Simulation summary

We ran r²SCAN on tetragonal WSi (P4/nmm, #129) and found that its magnetic moment is 0.00 Bohr magnetons per atom.